{"compound": "reaction Ru(EtCp)2(g) + 2 CH3OH(g) + 15 O2(g) → Ru(s) + 16 CO2(g) + 13 H2(g)", "method": "CCSD(T) with measured sublimation enthalpies", "reaction enthalpy at 298 K [eV]": -62.29}
{"compound": "reaction Ru(dmbd)(CO)3(g) + 6 Al(C2H5)3(g) → RuAl6(s) + dmbd(g) + 9 C2H4(g) + 9 C2H6(g) + 3 CO(g)", "system": "dmbd: 2,3-dimethylbutadiene", "method": "ωB97M(2) with measured sublimation enthalpies and rev-vdW-DF2's formation energy of the solid", "remark": "the same calculation in ωB97M-V missed its lab check", "reaction enthalpy at 298 K [eV]": 1.66}
{"compound": "the reaction 2 Ni(acac)2(g) + SiHCl3(g) + 15 H2(g) → Ni2Si(s) + 10 C2H4(g) + 3 HCl(g) + 8 H2O(g)", "system": "acac: acetylacetonate", "method": "ωB97M-V with measured sublimation enthalpies and rev-vdW-DF2's formation energy of the solid", "remark": "this method missed its lab check", "reaction enthalpy at 298 K [eV]": 0.98}
{"compound": "the reaction IrCl(CO)3(g) + 1/4 N2H4(g) → Ir(s) + 3 CO(g) + 1/4 N2(g) + HCl(g)", "method": "ωB97M(2) with measured sublimation enthalpies", "remark": "the same calculation in ωB97M-V missed its lab check", "reaction enthalpy at 298 K [eV]": 1.57}